DFT results

1. Nb4Al3 [I4/mmm], -1.5% biaxial strain in the (001) plane: r²SCAN a 3.379 Å, cell parameter along the c axis 20.91 Å, ρ 6.295 g/cc, mean nearest-neighbor separation 2.776 Å, min. Nb–1NN distance 2.743 Å, largest Nb–ligand distance in the first coordination shell 3.379 Å
2. BaSb [#12]: SCAN+rVV10 volume 39.6 A^3/atom
3. GaAl4As4Sb [#44]: HSE06 a 4.083 Å, unit cell dimension b 4.083 Å, cell parameter along the c axis 28.81 Å, ρ 4.143 g/cc, mean nearest-neighbor separation 2.485 Å, min. As–1NN distance 2.469 Å
4. Nb3TeBr7 [#156], same cell size and shape as Nb3TeI7: LDA computed band gap 0.64 eV
5. silver orthothiophosphate [#31], -1.2% strain applied along the [010] axis: PET-OMat-S+D3(BJ) (machine-learned potential) strain-induced change in total energy 0.558 meV atom⁻¹, σ_uniaxial (tensile > 0) -0.698 GPa
6. Pt5Li [#123]: OFR2 density of electronic states g(E) within roughly 0.2 eV on either side of the Fermi level 1.340 states/eV per atom
7. MgFeIrSn [#216]: optB86b-vdW+SOC density of electronic states g(E) within roughly 0.2 eV on either side of the Fermi level 0.979 states/eV per atom, maximum site-projected spin moment 0.267 μB, maximum absolute local orbital moment 0.015 μB
8. Sc4ZrN5 [#87], (100) plane strained biaxially by +1%: r²SCAN density of electronic states g(E) within roughly 0.2 eV on either side of the Fermi level 0.145 states/eV per atom, strain-induced change in total energy 3.555 meV atom⁻¹, average of the two in-plane principal stresses (tension taken as positive) 4.844 GPa
9. La4BiS7 [#115], pressurized to 3 GPa: LDA density of electronic states g(E) within roughly 0.4 eV on either side of the Fermi level 0.212 states/eV per atom
10. alpha-SnO [P4/nmm], +2.4% uniaxial strain along [110]: rVV10 strain-induced change in total energy 4.870 meV atom⁻¹, σ_uniaxial (tensile > 0) 3.459 GPa
11. Hf2FeCo6 [#12], (010) plane strained biaxially by +2%: r²SCAN magnetic moment per atom 1.17 μB/atom
12. Ta4Nb3 [#139]: GGA-PBEsol density of electronic states g(E) within roughly 0.2 eV on either side of the Fermi level 1.444 states/eV per atom
13. Ru3IrNiAl5 [P4mm]: SevenNet-l3i5 (machine-learned potential) elastic stiffness coefficient c44 47.88 GPa, ν_VRH 0.365, polycrystalline P-wave velocity 5.737 km/s, transverse acoustic velocity v_T in polycrystalline form 2.649 km/s, Debye temperature from elastic constants 373.6 K
14. AlInBi4Se8 [#10]: r²SCAN volume 27.6 A^3/atom
15. CaCu3O4 [#65]: r²SCAN maximum site-projected spin moment 0.573 μB
16. Ni3AuSn2Sb [#8], (001) plane strained biaxially by +2%: r²SCAN a 12.25 Å, unit cell dimension b 4.123 Å, cell parameter along the c axis 5.188 Å, ρ 9.805 g/cc, mean nearest-neighbor separation 2.575 Å, min. Au–1NN distance 2.596 Å